DFT results

| Compound | Space group | Method | Slope of ln(magnetic moment) vs. ln(volume) | Bulk modulus B [GPa] |
|---|---|---|---|---|
| FeRh2Ir2 | Immm | DFT-r2SCAN | 1.11 | 282 |
| Hf2Co2Ga | Immm | DFT-r2SCAN | 3.18 | 156 |
| YV₆Sn₄ | No. 166 | DFT-r2SCAN | 3.36 | 108 |
| ScMn₂Al₁₀ | No. 63 | DFT-r2SCAN | 2.34 | 92.6 |
| CoRh2Ga3 | P4/mmm | DFT-r2SCAN | 2.20 | 195 |
| Cr₃SnS₈ | No. 166 | DFT-r2SCAN | 0.68 | 43.7 |
| Hf₂NbRh | No. 123 | DFT-r2SCAN | 17.9 | 157 |
| Ta4MnRu3 | Pmmm | DFT-r2SCAN | 5.92 | 243 |
| Ag₂MnGaS₄ | No. 82 | DFT-r2SCAN | 0.56 | 65.8 |
| Zn2Mn2Nb2O9 | P-3c1 | r2SCAN+U | 0.11 | 149 |
| AuSb2O6 | P21/c | DFT-r2SCAN | -1.18 | 155 |
| La₄Ge₃Si | No. 25 | DFT-r2SCAN | 0.06 | 67.2 |